Simulation summary

At the HSE06+D3 level, silver(I) iodide (I4/mmm) shows a theoretical band gap of 1.53 eV. Experimentally, AgI (phase not stated) has a band gap of 2.8 eV (298 K).